First-principles data

Crystal & Space group & Case & Method & Remark & Result & experiment \\
\hline
Hf2LaO7Sc & C2, monoclinic & +1.6% uniaxial deformation along [010] & PBEsol & - & calculated smallest direct gap 4.415 eV & - \\
C3HfN3Nb5 & Cm, monoclinic & - & r2SCAN & - & calculated bandgap energy 0.00 eV & - \\
PbB2SiO6 & R-3 & - & PBE & - & volume 10.8 Å³ per atom & - \\
CdCo3N & Pm-3m, cubic & - & PBE & - & DOS within ~0.2 eV of EF 0.890 states/eV per atom; spin polarization near EF -53.86 %; largest atomic spin magnetic moment 1.088 Bohr magnetons; directionally averaged bare plasma frequency 3.472 eV; bulk resistivity × MFP, directional mean 11.36 10⁻¹⁶ Ω m² & - \\
MoS3SeW & P3m1, trigonal & - & rev-vdW-DF2 & - & volume 18.6 Å³ per atom & - \\
ZrWO5 & Pm & - & rev-vdW-DF2 & - & electron effective mass m* 0.64 m_e & - \\
NiAs-type zirconium monotelluride & - & - & LAK & doubtful & Fermi velocity averaged over the Fermi surface 3.440 10⁵ m/s & - \\
BiSbTe3 & - & 2D sheet, -1% in-plane biaxial strain & PBEsol & - & average nearest-neighbor distance 3.030 Å; out-of-plane distance between the outermost atoms 7.509 Å; min. Bi–1NN distance 3.027 Å; longest Bi bond length in the first coordination shell 3.218 Å & - \\
ReSe4Sn & P2/m, monoclinic & external pressure of 1.5 GPa & rev-vdW-DF2 & - & net spin moment 0.00 μB/atom & - \\
MoS2Te2W & - & 2D sheet & PBE+rVV10L & - & calculated smallest direct gap 1.528 eV & - \\
GeSnTe2 & Pm, monoclinic & +3% equibiaxial strain in (001), other strain components zero & PBE & - & strain-induced change in total energy 13.04 meV atom⁻¹; average in-plane stress (tensile positive) 2.059 GPa & - \\
C (carbon) & R-3m, rhombohedral & +2% isotropic strain within the (0001) plane & LDA & without LO-TO splitting & maximum zone-center phonon frequency (no LO-TO splitting) 1494 1/cm & unstrained C (diamond, Fd-3m): highest zone-centre phonon 1332 cm⁻¹ (single crystal, T2g, Raman) \\
CoGe3Ni2Si3 & I-4m2 & - & PET-OMat-S (machine-learned potential) & - & lowest zone-center optical phonon frequency (negative if imaginary) 85.45 1/cm & - \\
RuPtIr4Si6 & I-42m & - & r2SCAN & - & calculated bandgap energy 0.00 eV & - \\
SSeZn2 & P3m1, trigonal & +1% isotropic strain within the (0001) plane & PBEsol & - & calculated smallest direct gap 1.453 eV & - \\
AlFe2 & Cmmm, orthorhombic & - & PBEsol & - & DOS within ~0.4 eV of EF 0.873 states/eV per atom; largest atomic spin magnetic moment 1.831 Bohr magnetons & - \\